Formula & Symmetry & System & Theory & Outer atoms move out from slab middle (La) [Å] \\
\hline
(1 0 1) LaZnSbO surface & P4/nmm & terminated by La over ZnO & r2SCAN meta-GGA & -0.30 \\